crystal	symmetry	system	functional	result
SnSiGe2	P3m1	-1.6% biaxial strain in the (0001) plane	GFN1-xTB (tight binding)	strain energy per atom 5.044 meV atom⁻¹; direction-averaged in-plane stress σip (positive for tension) -1.927 GPa
1T-tin(IV) selenide	-	-1.5% uniaxial strain along [1-100]	PBE+D3(BJ)	strain energy per atom 1.640 meV atom⁻¹; uniaxial stress σ (positive in tension) -1.369 GPa
RhPtCo3Al10	No. 6	+2.25% biaxial strain in the (001) plane	PET-OMAD-S (machine-learned potential)	strain energy per atom 10.94 meV atom⁻¹; direction-averaged in-plane stress σip (positive for tension) 4.799 GPa
thenardite (anhydrous sodium sulfate)	No. 70	-1.5% biaxial strain in the (001) plane	GGA-PBEsol	strain energy per atom 1.843 meV atom⁻¹; direction-averaged in-plane stress σip (positive for tension) -1.481 GPa